Compound; Symmetry; Case; Functional; Remark; Result
amorphous InGaZnO4 with 6.9 OH per nm²; -; "band of the bend of OH bonded to Ga and In (the 2nd highest in wavenumber of 3 such; one mode per cell) at the reacting site before the step O-H* + O-SiH2(NEt2)* → (O)2SiH2* + HNEt2 (earlier: SiH2(NEt2)2 binds at O-H and loses NEt2 as HNEt2), 1.2 nm² cell"; rev-vdW-DF2; "not checked against measurements; one small patch, and a learned potential made the glass"; IR intensity per cell with the field normal to the surface 8.0 km/mol
Cu; Fm-3m, no. 225; surface step with line direction [010] on the (100) plane, unreconstructed, one layer high; r2SCAN+rVV10 on rescaled PBEsol geometries; "not checked against measurements; not resolved from the numerical error"; step-step interaction coefficient A (energy per unit length A/w², terrace width w) 71 meV Å
cubic O3Y2; Ia-3, no. 206; N_O-N_O associate, charge +1, spin 1/2, about C2 symmetry, nucleus: O with 4 Y at 2.23 to 2.34 Å, 4.63 Å from the atom with the most spin, mean of 4 alike; HSE; -; "¹⁷O isotropic hyperfine coupling constant -2.43 MHz; anisotropic part b of the ¹⁷O hyperfine interaction (A∥ = a_iso + 2b) -0.73 MHz; ¹⁷O CQ -0.83 MHz; η_EFG 0.57; net spin within the atom's Voronoi cell 0.004 electrons; net p-electron spin within the atom's projector augmented-wave sphere 0.004 electrons"
TaN; P-6m2; dissolved Na, rich limits set by the pure elements or spontaneous vacancies, ignoring other compounds; RPBE on r2SCAN geometries; "the same calculation in r2SCAN missed its lab check; a structure wasn't relaxed in its final electronic state; this route is in doubt"; "activation energy for Ta-vacancy-mediated diffusion at equilibrium under Ta-rich conditions, referenced to the most stable site 5.29 eV; equilibrium Ea for Ta-vacancy-assisted diffusion from the ground-state site, N-rich 3.40 eV"